Computed values

Compound & Symmetry & System & Theory & Remark & Result \\
\hline
CdI$_2$ & - & sulfur atom occupying an iodine lattice site (S$_{I}$) in a sheet, doped with 4.17% sulfur, biaxially strained in-plane by +1% & GGA-PBEsol & - & electron affinity (EA) 6.15 eV \\
SrAs$_2$O$_6$ & P$\bar{3}$1m & - & GGA-PBEsol & - & cell volume per atom 12.7 Å^3/atom \\
IrNiCuAl$_3$ & P4mm & (110) surface, t$_{film}$ = 6.3 Å & r²SCAN & - & vacuum work function 4.86 eV \\
Pt3CuAl4 & R3 & Cd substituting for Al (next to 2 Cu and 5 Pt), 25% Cd & GGA-PBEsol & doubtful: the average over energy may be far from the value at the Fermi level itself, and can even change the other way & density of states N(E) averaged over approximately E$_F$ ± 0.4 eV 0.238 states/eV per atom \\